Calculated properties

| Formula | Case | Functional | Remark | Initial-state O 1s core-level binding energy shift relative to the O average in the defect-free film [eV] | Change in the atom's initial-state O 1s binding energy on introducing the defect [eV] |
|---|---|---|---|---|---|
| amorphous In-Ga-Zn-O (In:Ga:Zn = 3:1:1) | O atom (bonded to 1 In and 2 Ga; 2.95 Å from the defect) at an O vacancy (charge 0; the missing O was bonded to 2 In and 1 Ga; nearest metals In at 1.4 Å, Ga at 1.8 Å, In at 2.9 Å, In at 3.3 Å and Zn at 3.5 Å) | r²SCAN | not checked against measurements; a learned potential made the glass; includes a lasting rearrangement of the glass; with the core hole its sign may differ | -0.04 | 0.30 |
| a-InGaO (In:Ga = 1:2) | O atom (bonded to 1 In and 2 Ga; 3.03 Å from the defect) at interstitial H (charge -1; as H on metal; nearest metals Ga at 1.7 Å, In at 1.9 Å, Ga at 3.1 Å, Ga at 3.2 Å and In at 3.2 Å) | r²SCAN | not checked against measurements; a learned potential made the glass; usually not the lowest form at this charge; includes a lasting rearrangement of the glass; without the cell's charged background, about 0.2 eV higher per unit of positive charge; with the core hole its sign may differ | -0.24 | -0.06 |
| a-InZnO (In:Zn = 1:3) | O atom (bonded to 2 In and 1 Zn; 3.59 Å from the defect) at an O vacancy holding one H (charge -1; as H on metal; the missing O was bonded to 3 In and 1 Zn; nearest metals In at 1.6 Å, In at 2.0 Å, Zn at 2.3 Å, In at 2.7 Å and In at 3.6 Å) | r²SCAN | not checked against measurements; a learned potential made the glass; it may ionize in a larger cell; metals trap two of the electrons, and in HSE06 such forms are almost never as stable as charge +1; without the cell's charged background, about 0.2 eV higher per unit of positive charge; with the core hole its sign may differ | -0.37 | -0.09 |
| a-GaZnO (Ga:Zn = 2:1) | O atom (bonded to 2 Ga and 1 Zn; 3.47 Å from the defect) at an O vacancy (charge +2; the missing O was bonded to 2 Ga and 1 Zn; nearest metals Zn at 1.8 Å, Ga at 2.1 Å, Ga at 2.6 Å, Zn at 3.0 Å and Ga at 3.3 Å) | r²SCAN | not checked against measurements; a learned potential made the glass; without the cell's charged background, about 0.2 eV higher per unit of positive charge; with the core hole its sign may differ | 0.02 | -0.12 |
| amorphous In-Ga-Zn-O (In:Ga:Zn = 3:2:1) | O atom (bonded to 2 Ga and 1 Zn; to 1 In, 2 Ga and 1 Zn without the defect; 2.62 Å from the defect) at an O vacancy holding two H (charge 0; as two H on metals; the missing O was bonded to 2 In, 1 Ga and 1 Zn; nearest metals Zn at 1.7 Å, Ga at 2.0 Å, In at 2.8 Å, In at 2.8 Å and In at 3.2 Å) | r²SCAN | not checked against measurements; a learned potential made the glass; includes a lasting rearrangement of the glass; with the core hole its sign may differ | -0.28 | -0.37 |
| amorphous In-Ga-Zn-O (In:Ga:Zn = 5:1:6) | O atom (bonded to 3 In and 1 Zn; 2.91 Å from the defect) at an O vacancy with one H 3.3 Å away (charge -1; as H on metal; the missing O was bonded to 2 In and 2 Zn; the metals nearest to the vacant site are In at 1.6 Å, Zn at 1.8 Å, Zn at 2.0 Å, Zn at 2.3 Å and Zn at 3.6 Å) | r²SCAN | not checked against measurements; a learned potential made the glass; it may ionize in a larger cell; metals trap two of the electrons, and in HSE06 such forms are almost never as stable as charge +1; without the cell's charged background, about 0.2 eV higher per unit of positive charge; with the core hole its sign may differ | -0.25 | -0.22 |
| a-GaZnO (Ga:Zn = 5:1) | O atom (bonded to 2 Ga and 2 Zn; 2.69 Å from the defect) at an O vacancy holding one H (charge +1; as H on metal; the missing O was bonded to 3 Ga; nearest metals Ga at 1.9 Å, Ga at 2.0 Å, Ga at 2.3 Å, Ga at 3.4 Å and Ga at 3.4 Å) | r²SCAN | not checked against measurements; a learned potential made the glass; without the cell's charged background, about 0.2 eV higher per unit of positive charge; with the core hole its sign may differ | 0.52 | 0.39 |
| amorphous Ga-Zn oxide (Ga:Zn = 1:1) | O atom (bonded to 1 Ga and 2 Zn; 3.87 Å from the defect) at an O vacancy holding one H (charge -1; as H on metal; the missing O was bonded to 2 Ga and 1 Zn; nearest metals Ga at 1.4 Å, Ga at 2.0 Å, Zn at 2.0 Å, Ga at 3.3 Å and Ga at 3.5 Å) | r²SCAN | not checked against measurements; a learned potential made the glass; metals trap two of the electrons; includes a lasting rearrangement of the glass; without the cell's charged background, about 0.2 eV higher per unit of positive charge; with the core hole its sign may differ | -0.55 | -0.04 |